Task: estimate the DFT-r2SCAN result for AuGaZn3 [P2_1, No. 4].
Answer: plasma frequency 6.72 eV, rms Fermi velocity 10.4 ×10⁵ m/s, resistivity times mean free path 12.0 ×10⁻¹⁶ Ω m², lowest plasma frequency 5.89 eV, highest plasma frequency 7.64 eV and resistivity times mean free path along best axis 9.41 ×10⁻¹⁶ Ω m²

Q: What does DFT-r2SCAN give for ordered Mg4In2.5Ga0.5 [I-4, No. 82]?
A: The plasma frequency is 4.55 eV, the rms Fermi velocity is 6.80 ×10⁵ m/s, the resistivity times mean free path is 18.2 ×10⁻¹⁶ Ω m², the lowest plasma frequency is 4.34 eV, the highest plasma frequency is 4.93 eV and the resistivity times mean free path along best axis is 17.6 ×10⁻¹⁶ Ω m².

Q: What does DFT-r2SCAN give for Fe3Ge2Sc [P6_3/mmc, No. 194]?
A: The plasma frequency is 4.05 eV, the rms Fermi velocity is 3.93 ×10⁵ m/s, the resistivity times mean free path is 13.5 ×10⁻¹⁶ Ω m², the lowest plasma frequency is 3.80 eV, the highest plasma frequency is 4.17 eV and the resistivity times mean free path along best axis is 13.5 ×10⁻¹⁶ Ω m².

Task: estimate the DFT-r2SCAN result for Tm2Al3Si2 [C2/m].
Answer: plasma frequency 4.44 eV, rms Fermi velocity 7.26 ×10⁵ m/s, resistivity times mean free path 19.2 ×10⁻¹⁶ Ω m², lowest plasma frequency 4.02 eV, highest plasma frequency 4.78 eV and resistivity times mean free path along best axis 17.2 ×10⁻¹⁶ Ω m²

Q: What does DFT-r2SCAN give for Sr3In9Ga2 [Immm]?
A: The plasma frequency is 4.02 eV, the rms Fermi velocity is 7.32 ×10⁵ m/s, the resistivity times mean free path is 23.8 ×10⁻¹⁶ Ω m², the lowest plasma frequency is 3.47 eV, the highest plasma frequency is 4.34 eV and the resistivity times mean free path along best axis is 21.4 ×10⁻¹⁶ Ω m².

Q: What does DFT-r2SCAN give for Fe3Al (triiron aluminide) [I4/mmm, No. 139]?
A: The plasma frequency is 6.20 eV, the rms Fermi velocity is 5.82 ×10⁵ m/s, the resistivity times mean free path is 9.07 ×10⁻¹⁶ Ω m², the lowest plasma frequency is 6.15 eV, the highest plasma frequency is 6.30 eV and the resistivity times mean free path along best axis is 8.67 ×10⁻¹⁶ Ω m².

Q: What does DFT-r2SCAN give for TaNi9In2 [P4/mmm]?
A: The plasma frequency is 2.48 eV, the rms Fermi velocity is 2.24 ×10⁵ m/s, the resistivity times mean free path is 23.3 ×10⁻¹⁶ Ω m², the lowest plasma frequency is 2.06 eV, the highest plasma frequency is 2.67 eV and the resistivity times mean free path along best axis is 20.9 ×10⁻¹⁶ Ω m².

Q: What does DFT-r2SCAN give for RuZn15 [P-6m2]?
A: The plasma frequency is 5.15 eV, the rms Fermi velocity is 7.04 ×10⁵ m/s and the resistivity times mean free path is 14.4 ×10⁻¹⁶ Ω m².

Task: estimate the DFT-r2SCAN result for Fe4Ni5Rh4 [I4/m].
Answer: plasma frequency 4.08 eV, rms Fermi velocity 4.04 ×10⁵ m/s, resistivity times mean free path 14.5 ×10⁻¹⁶ Ω m² and spin polarisation of current 62 %

Task: estimate the DFT-r2SCAN result for C40 HfSn2.
Answer: plasma frequency 4.68 eV, rms Fermi velocity 7.01 ×10⁵ m/s, resistivity times mean free path 16.3 ×10⁻¹⁶ Ω m², lowest plasma frequency 4.35 eV, highest plasma frequency 4.84 eV and resistivity times mean free path along best axis 15.0 ×10⁻¹⁶ Ω m²

Q: What does DFT-r2SCAN give for MgPd8Y3 [R3m, No. 160]?
A: The plasma frequency is 3.23 eV, the rms Fermi velocity is 4.67 ×10⁵ m/s, the resistivity times mean free path is 23.2 ×10⁻¹⁶ Ω m², the lowest plasma frequency is 3.20 eV, the highest plasma frequency is 3.24 eV and the resistivity times mean free path along best axis is 23.0 ×10⁻¹⁶ Ω m².

Task: estimate the r2SCAN+rVV10 result for BiF8Pd2 [C2/m, No. 12].
Answer: plasma frequency 1.80 eV, rms Fermi velocity 4.15 ×10⁵ m/s, resistivity times mean free path 62.7 ×10⁻¹⁶ Ω m², lowest plasma frequency 0.09 eV, highest plasma frequency 3.11 eV and resistivity times mean free path along best axis 21.0 ×10⁻¹⁶ Ω m²

Q: What does DFT-r2SCAN give for Ag2AuS4Sn [I-42m, No. 121]?
A: The plasma frequency is 2.39 eV, the rms Fermi velocity is 2.64 ×10⁵ m/s, the resistivity times mean free path is 25.4 ×10⁻¹⁶ Ω m², the lowest plasma frequency is 2.38 eV, the highest plasma frequency is 2.39 eV and the resistivity times mean free path along best axis is 24.0 ×10⁻¹⁶ Ω m².

Q: What does DFT-r2SCAN give for ordered HfPdAuIn0.5Al0.5 [P-4m2, No. 115]?
A: The plasma frequency is 4.92 eV, the rms Fermi velocity is 6.34 ×10⁵ m/s, the resistivity times mean free path is 13.8 ×10⁻¹⁶ Ω m², the lowest plasma frequency is 4.66 eV, the highest plasma frequency is 5.05 eV and the resistivity times mean free path along best axis is 13.4 ×10⁻¹⁶ Ω m².

Task: estimate the DFT-r2SCAN result for IrLaPtSn2 [P4/nmm, No. 129].
Answer: plasma frequency 4.36 eV, rms Fermi velocity 5.52 ×10⁵ m/s, resistivity times mean free path 14.7 ×10⁻¹⁶ Ω m², lowest plasma frequency 2.58 eV, highest plasma frequency 5.02 eV and resistivity times mean free path along best axis 11.2 ×10⁻¹⁶ Ω m²

Task: estimate the r2SCAN+U result for Cs2V3MoF12 [R-3m].
Answer: plasma frequency 0.33 eV, rms Fermi velocity 1.05 ×10⁵ m/s, resistivity times mean free path 481 ×10⁻¹⁶ Ω m², lowest plasma frequency 0.01 eV, highest plasma frequency 0.40 eV and resistivity times mean free path along best axis 321 ×10⁻¹⁶ Ω m²

Task: estimate the DFT-r2SCAN result for SrLa2MgCo [P4/mmm].
Answer: plasma frequency 2.94 eV, rms Fermi velocity 3.80 ×10⁵ m/s, resistivity times mean free path 24.5 ×10⁻¹⁶ Ω m², lowest plasma frequency 2.57 eV, highest plasma frequency 3.11 eV and resistivity times mean free path along best axis 22.2 ×10⁻¹⁶ Ω m²

Task: estimate the DFT-r2SCAN result for Pd4Au4In [I4/mmm].
Answer: plasma frequency 6.73 eV, rms Fermi velocity 8.98 ×10⁵ m/s, resistivity times mean free path 10.3 ×10⁻¹⁶ Ω m², lowest plasma frequency 6.55 eV, highest plasma frequency 7.07 eV and resistivity times mean free path along best axis 10.0 ×10⁻¹⁶ Ω m²

Q: What does DFT-r2SCAN give for Ag2CuF6Ga [P2_1/c, No. 14]?
A: The plasma frequency is 1.24 eV, the rms Fermi velocity is 1.65 ×10⁵ m/s, the resistivity times mean free path is 96.9 ×10⁻¹⁶ Ω m², the lowest plasma frequency is 1.20 eV, the highest plasma frequency is 1.26 eV and the resistivity times mean free path along best axis is 81.4 ×10⁻¹⁶ Ω m².

Task: estimate the DFT-r2SCAN result for BaAgInSn2 [I-4m2].
Answer: plasma frequency 2.76 eV, rms Fermi velocity 6.35 ×10⁵ m/s, resistivity times mean free path 44.2 ×10⁻¹⁶ Ω m², lowest plasma frequency 2.47 eV, highest plasma frequency 2.89 eV and resistivity times mean free path along best axis 41.3 ×10⁻¹⁶ Ω m²

Task: estimate the DFT-r2SCAN result for B2La4N5 [C2/m, No. 12].
Answer: plasma frequency 1.98 eV, rms Fermi velocity 4.54 ×10⁵ m/s, resistivity times mean free path 57.8 ×10⁻¹⁶ Ω m², lowest plasma frequency 1.04 eV, highest plasma frequency 2.79 eV and resistivity times mean free path along best axis 29.3 ×10⁻¹⁶ Ω m²

Task: estimate the DFT-r2SCAN result for NbRu6Y5 [Immm, No. 71].
Answer: plasma frequency 5.29 eV, rms Fermi velocity 6.24 ×10⁵ m/s, resistivity times mean free path 11.5 ×10⁻¹⁶ Ω m², lowest plasma frequency 4.87 eV, highest plasma frequency 5.81 eV and resistivity times mean free path along best axis 9.74 ×10⁻¹⁶ Ω m²

Q: What does DFT-r2SCAN give for Hf3AsN [Cmcm]?
A: The plasma frequency is 3.20 eV, the rms Fermi velocity is 4.80 ×10⁵ m/s, the resistivity times mean free path is 25.7 ×10⁻¹⁶ Ω m², the lowest plasma frequency is 2.36 eV, the highest plasma frequency is 3.67 eV and the resistivity times mean free path along best axis is 20.0 ×10⁻¹⁶ Ω m².

Task: estimate the DFT-r2SCAN result for Ge3MgRh4Y2 [P-4m2, No. 115].
Answer: plasma frequency 3.99 eV, rms Fermi velocity 4.46 ×10⁵ m/s, resistivity times mean free path 15.0 ×10⁻¹⁶ Ω m², lowest plasma frequency 3.69 eV, highest plasma frequency 4.14 eV and resistivity times mean free path along best axis 13.6 ×10⁻¹⁶ Ω m²

Q: What does DFT-r2SCAN give for Sb2Si2Tm5 [Cmce, No. 64]?
A: The plasma frequency is 2.08 eV, the rms Fermi velocity is 2.67 ×10⁵ m/s, the resistivity times mean free path is 33.7 ×10⁻¹⁶ Ω m², the lowest plasma frequency is 1.37 eV, the highest plasma frequency is 2.40 eV and the resistivity times mean free path along best axis is 27.8 ×10⁻¹⁶ Ω m².

Task: estimate the DFT-r2SCAN result for Hf5NbRu6 [Immm].
Answer: plasma frequency 4.03 eV, rms Fermi velocity 5.29 ×10⁵ m/s, resistivity times mean free path 18.3 ×10⁻¹⁶ Ω m², lowest plasma frequency 3.83 eV, highest plasma frequency 4.34 eV and resistivity times mean free path along best axis 16.3 ×10⁻¹⁶ Ω m²

Task: estimate the DFT-r2SCAN result for Ag5Ca6Si [Cmmm, No. 65].
Answer: plasma frequency 3.84 eV, rms Fermi velocity 5.09 ×10⁵ m/s, resistivity times mean free path 18.7 ×10⁻¹⁶ Ω m², lowest plasma frequency 3.78 eV, highest plasma frequency 3.88 eV and resistivity times mean free path along best axis 18.3 ×10⁻¹⁶ Ω m²

Q: What does DFT-r2SCAN give for Mg4Pt5Sn6 [R3m, No. 160]?
A: The plasma frequency is 5.75 eV, the rms Fermi velocity is 8.33 ×10⁵ m/s, the resistivity times mean free path is 12.9 ×10⁻¹⁶ Ω m², the lowest plasma frequency is 4.89 eV, the highest plasma frequency is 6.14 eV and the resistivity times mean free path along best axis is 11.2 ×10⁻¹⁶ Ω m².

Q: What does DFT-r2SCAN give for AgNi2Sr2 [Immm, No. 71]?
A: The plasma frequency is 3.58 eV, the rms Fermi velocity is 4.83 ×10⁵ m/s, the resistivity times mean free path is 19.8 ×10⁻¹⁶ Ω m², the lowest plasma frequency is 3.12 eV, the highest plasma frequency is 4.23 eV and the resistivity times mean free path along best axis is 14.9 ×10⁻¹⁶ Ω m².

Task: estimate the DFT-r2SCAN result for CrSi (chromium monosilicide) [P4/nmm, No. 129].
Answer: plasma frequency 3.19 eV, rms Fermi velocity 3.97 ×10⁵ m/s, resistivity times mean free path 19.7 ×10⁻¹⁶ Ω m², lowest plasma frequency 2.42 eV, highest plasma frequency 3.51 eV and resistivity times mean free path along best axis 16.8 ×10⁻¹⁶ Ω m²

Task: estimate the DFT-r2SCAN result for CrLaSi2 [Cmcm, No. 63].
Answer: plasma frequency 2.17 eV, rms Fermi velocity 3.08 ×10⁵ m/s, resistivity times mean free path 35.2 ×10⁻¹⁶ Ω m², lowest plasma frequency 1.49 eV, highest plasma frequency 2.82 eV and resistivity times mean free path along best axis 22.2 ×10⁻¹⁶ Ω m²

Task: estimate the DFT-r2SCAN result for Al3Nb12Ru [Pmmm, No. 47].
Answer: plasma frequency 2.91 eV, rms Fermi velocity 2.49 ×10⁵ m/s, resistivity times mean free path 15.6 ×10⁻¹⁶ Ω m², lowest plasma frequency 2.67 eV, highest plasma frequency 3.22 eV and resistivity times mean free path along best axis 13.1 ×10⁻¹⁶ Ω m²